First-principles data

Compound, Space group, System, Functional, Remark, Result
"Si(100)-(2×1), with one OH and one H on each dimer, and every OH on the same side of the row", -, "O atom (in OH; bonded to H, and to Si of the surface; accepting an H bond from O) of reacted H2O2 (split into 2 × OH (on Si)), coverage 0.85 per nm²", r2SCAN+rVV10, other products may be lower, bond length O-H 0.96 Å; bond length O-Si (to the surface) 1.66 Å; hydrogen-bond length from H to its acceptor (accepted from O) 2.05 Å; height above the adsorbate-free surface's top heavy atom 0.7 Å
gaseous CCl2I2, -, name: dichlorodiiodomethane, CCSD(T)//ωB97X-D3(BJ), not checked against measurements; spin-contaminated, anion vertical detachment energy 2.62 eV
gas-phase reaction RuF3 + NH3 → RuF2(NH2) + HF, -, -, PBE0-D3(BJ), -, magnitude of the transition state's imaginary frequency 415 cm-1; N-H distance in the transition state (breaking bond) 1.337 Å; Ru-F distance in the transition state (breaking bond) 2.332 Å; F-H distance in the transition state (forming bond) 1.098 Å; Ru-N distance in the transition state (forming bond) 2.017 Å
gas-phase ion-pair formation e⁻ + n-C5H12 → CH3CHCH2CH2CH3⁺ + H⁻ + e⁻, -, parent molecule: pentane, r2SCAN-D4//ωB97X-D3(BJ), not checked against measurements, thermochemical threshold energy at 0 K 10.35 eV
reaction SiC* → C* + Si* on Ru/Si-terminated CsCl-type RuSi(110), -, -, rev-vdW-DF2, not checked against measurements, reaction energy (each species adsorbed separately) 0.24 eV
the reaction CH2CHCHCH2O* → CH2CHCHCH2* + O* on Rh(111), -, -, optB88-vdW//rev-vdW-DF2, not checked against measurements, reaction energy (each species adsorbed separately) -0.59 eV
gas-phase reaction Rh(cod)Cp → Rh(cyclo[CH2CH2CHCHCH2CHCHCH]) + CpH, -, "cod: 1,5-cyclooctadiene", r2SCAN-D4//PBE0-D3(BJ), not checked against measurements; a ground state's spin is unsure, reaction enthalpy at 298 K 380.2 kJ/mol
RhSi, P213, Rh on Si's site paired with one Si vacancy, GGA-PBEsol, not checked against measurements, binding energy (positive if they attract) (Si vacancy and Rh on Si's site) 0.21 eV